| crystal | space group | case | method | remark | result |
|---|---|---|---|---|---|
| Fe2SnGe | P-3m1 | - | r2SCAN meta-GGA | the magnetic order is undecided | magnetic moment 0.83 Bohr magnetons per atom |
| PdGeO4 | Cmmm, #65 | - | r2SCAN meta-GGA | - | ΔEf -1.09 eV atom⁻¹ |
| Ru3Rh | P63/mmc, #194 | (0001) surface plane | r2SCAN meta-GGA | - | γ_surf 2.30 J m⁻² |
| TmCrGe | P-6, #174 | - | r2SCAN meta-GGA | - | ΔEf -0.64 eV atom⁻¹ |
| CsFeSiO4 | F-43m, #216 | - | r2SCAN meta-GGA | - | magnetic moment 0.00 Bohr magnetons per atom |
| ScNbF7 | Imma, #74 | - | r2SCAN+rVV10 | - | magnetic moment 0.00 Bohr magnetons per atom |
| ReMnGe2 | P21, #4 | - | r2SCAN meta-GGA | - | mass per unit volume 11.03 g/cm3; decomposition energy (negative if stable) 57 meV atom⁻¹; crystal binding energy relative to isolated atoms 4.65 eV atom⁻¹; DOS at EF 0.37 per eV per atom |
| LuYMn4 | F-43m, #216 | - | r2SCAN meta-GGA | - | ΔEf -0.10 eV atom⁻¹ |
| Ru6Si | R-3m, #166 | - | r2SCAN meta-GGA | - | magnetic moment 0.00 Bohr magnetons per atom |
| Rb5K4Pt2C4I5 | C2/m | - | HSE06 hybrid DFT | - | calculated smallest direct band-gap energy Eg,dir 1.82 eV |
| Ti3TaC | C2/m, #12 | - | r2SCAN meta-GGA | - | shear modulus 61 GPa; elastic modulus (E) 162 GPa |
| Hf3C2N | P-3m1, #164 | (01-12) surface plane | r2SCAN meta-GGA | - | γ_surf 1.80 J m⁻² |
| LiCa2NiN2 | P42/mnm | (101) surface | r2SCAN meta-GGA | may be polar | γ_surf 1.06 J m⁻² |
| AlPO4 | R3c | - | HSE06 hybrid DFT | - | calculated smallest direct band-gap energy Eg,dir 7.77 eV |
| Lu3ZnN | Pm-3m, #221 | - | r2SCAN meta-GGA | - | calculated band gap 0.00 eV |
| Li3Mg2OsO6 | Fddd, #70 | - | HSE06 hybrid DFT | - | highest magnetic moment on any atom 1.46 μ_B; saturation magnetization 0.00 T; FM stabilisation energy against the most favourable competing order -10 meV per magnetic atom |
| stannite-type Cu2CdSnSe4 | - | - | r2SCAN meta-GGA | - | magnetic moment 0.00 Bohr magnetons per atom |
| KTaMoO6 | P4bm, #100 | (210) surface plane | r2SCAN+rVV10 | - | γ_surf 1.02 J m⁻² |
| RbK2P | Fm-3m, #225 | (210) surface plane | r2SCAN meta-GGA | - | γ_surf 0.27 J m⁻² |
| Cr5CoGa3 | I4mm, #107 | - | DFT (PBEsol) | - | shear modulus 101 GPa; elastic modulus (E) 257 GPa |
| MnAuSi2 | C2/m | - | r2SCAN meta-GGA | - | magnetic moment 0.00 Bohr magnetons per atom |
| Ru2OBr2Cl4 | Cm | (001) surface | r2SCAN+rVV10 | - | γ_surf 0.14 J m⁻² |
| Y3Rh2Ge | Pnma, #62 | - | r2SCAN meta-GGA | - | mass per unit volume 6.86 g/cm3; crystal binding energy relative to isolated atoms 5.38 eV atom⁻¹; DOS at EF 0.588 per eV per atom |
| La2PtGe2 | P4/mbm, #127 | - | r2SCAN meta-GGA | - | mean atomic volume 22.6 Å³ per atom |